antiperovskite Sr3SbN (No. 221)
functional: r²SCAN+rVV10
κ_L along the highest-κ direction at 300 K (r2SCAN, BTE): 2.78 W/(m K)